Computed values

| formula | case | functional | remark | result |
|---|---|---|---|---|
| (100) surface of silicon, initially bare with p(2×2) buckled dimers, after addition of 10.2 chlorine atoms per square nanometer | one impact of a neutral 25 eV Ar atom, incident along the normal, aimed at a point 0.1 Å from the highest Si atom, on a line that passes 1.85 Å from Cl 1.0 Å above the top and 0.10 Å from Si at the top, slab at 0 K, depths below the host's highest atom, negative above it | r2SCAN molecular dynamics | one trajectory, not a mean | projectile depth at 53 fs -1.53 Å; projectile depth at 77.9 fs -2.11 Å; projectile depth at 101.9 fs -2.69 Å; projectile depth at 125.9 fs -3.27 Å |
| bare W(100) slab | one impact of a neutral 8 eV He atom, incidence along the surface normal, impact parameters of 1.18 Å and 1.79 Å with respect to two first-layer W atoms, surface temperature 0 K, depth counted downward from the top host atom | r2SCAN molecular dynamics | one trajectory, not a mean | projectile depth at 0.7 fs -3.27 Å; projectile depth at 4 fs -2.62 Å; projectile depth at 7.4 fs -1.97 Å; projectile depth at 10.8 fs -1.33 Å; projectile depth at 14.9 fs -0.70 Å; projectile depth at 20.1 fs -0.35 Å |